Computed values

According to PET-MAD corrected by r2SCAN, by classical dynamics, hexagonal tantalum hemicarbide (space group P6$_{3}$mc) (temperature: 1600) has an average linear CTE (300–1600 K, MD with a DFT-corrected MLIP) of 6.1 ×10⁻⁶ K⁻¹.